r2SCAN predicts that intermetallic V2MnFe (P4/mmm) has a closest V–Fe contact distance of 2.57 Å and a closest V–Mn contact distance of 2.60 Å.

r²SCAN+rVV10 gives C2H2N10Rb2 (P21/c) a bandgap pressure coefficient α_P of -47.2 meV/GPa, a theoretical band gap volume deformation potential of 1.03 eV, a theoretical volume deformation potential of the minimum direct band gap of 0.79 eV and a K of 21.8 GPa.

r²SCAN+rVV10 predicts that C12H6O4S4 (P21/c) has a sulfur 3p occupation number per atom of 2.6 and an occupied S 3p band center relative to the valence band maximum of -5.45 eV.

r2SCAN predicts that intermetallic Sr2Au3Sn (Pmm2) has an interband contribution to ε_2 at 3 eV of 5.7 and an interband contribution to ε_2 at 5 eV of 5.9.

r²SCAN+rVV10 gives Sr3In2P4 (C2/c) a K_0 of 51 GPa.

r²SCAN+rVV10 predicts that C20H10F2N2O2 (P21/c) has a theoretical minimum direct band gap of 1.61 eV.

r2SCAN gives intermetallic La2Au3Zn5 (Ibam) an interband contribution to ε_2 at 0.5 eV of 146, an interband contribution to ε_2 at 0.75 eV of 76, an interband contribution to ε_2 at 1 eV of 39, an interband contribution to ε_2 at 1.25 eV of 28, an interband contribution to ε_2 at 1.5 eV of 20 and an interband contribution to ε_2 at 2 eV of 12.

r2SCAN predicts that intermetallic YTaCo2 (P4/mmm) has a mean net atomic charge of Y from Bader analysis of 1.42 e, a mean net atomic charge of Ta from Bader analysis of 0.96 e and a mean net atomic charge of Co from Bader analysis of -1.19 e.

r2SCAN predicts that Sc2RuPt (P4/mmm) has an atomic volume of 16.8 Å3/atom.

r²SCAN+rVV10 gives DyNpPo4 (Imm2) a Drude plasma frequency of 3.18 eV, a √⟨v_F²⟩ of 5.65 ×10⁵ m/s, a ρλ of 35.8 ×10⁻¹⁶ Ω m², a ħω_p,min of 1.22 eV, a largest principal plasma frequency of 5.01 eV and an electrical resistivity times electron mean free path (ρ·λ) for transport along the best axis of 19.2 ×10⁻¹⁶ Ω m².

r2SCAN predicts that Na3Mg2RhO6 (sodium magnesium rhodium oxide) (C2/m) has a formation energy of -1.93 eV per atom.

r2SCAN gives Sc5Hf5Si6 (scandium hafnium silicide) (Amm2) a formation energy of -0.77 eV per atom.